[rVV10] Li2TeCl6 (No. 162), two-dimensional (2D) nanosheet, 2 layers: ionization potential = 7.6 eV
[r2SCAN+rVV10] NaMg2InSe4 (No. 121), Pb at the In position (Pb_In), 1 in 5: net spin moment of the cell = 1 μB, largest spin moment on one atom = 0.144 μB
[PBEsol] Fr2Ni3Te4 (No. 69): lowest optical phonon at the zone centre (negative if imaginary) = 33.88 cm⁻¹
[HISS+SOC] IrRhIn2 (Fm-3m), (110) surface, 9.1 Å film (remark: doubtful): density of states within about 0.2 eV of the Fermi level = 0.312 states/eV per atom
[r2SCAN] Pt7Cu5 (No. 99), Ag at the Cu position (Ag_Cu) (site 3 of 5), 20% Ag: density of states within about 0.4 eV of the Fermi level = 0.912 states/eV per atom
[PBEsol] Fe5Sb4 (No. 87): density of states within about 0.4 eV of the Fermi level = 0.921 states/eV per atom, spin polarisation near the Fermi level = -31.97 %, largest spin moment on one atom = 2.119 μB
[r2SCAN+rVV10] NiZn2Al6(10-10) surface (No. 189), 17.9 Å film: surface energy = 1.1 J/m²
[HSE06] Ca2Ni2Zn (No. 71), neutral antisite Ca on the Zn sublattice (Ca_Zn), 40-atom cell: density of states within about 0.4 eV of the Fermi level = 0.361 states/eV per atom
[PBEsol] SrPd4In (No. 216): density of states within about 0.4 eV of the Fermi level = 0.441 states/eV per atom
[HSEsol] ZnO (zinc monoxide) (No. 61): theoretical band gap = 2.4 eV [measured: ZnO (P63mc): band gap = 3.2 eV (300 K)]
[PBEsol] YAuSi(001) surface (No. 62), 11.6 Å film: mean distance to the nearest neighbour = 2.688 Å, distance between the film's outermost nuclei = 10.45 Å, shortest distance between two atoms = 2.537 Å
[r2SCAN] Zr3NbN3(001) surface (No. 63), 9.2 Å film: mean distance to the nearest neighbour = 2.187 Å, distance between the film's outermost nuclei = 7.062 Å, shortest distance between two atoms = 2.123 Å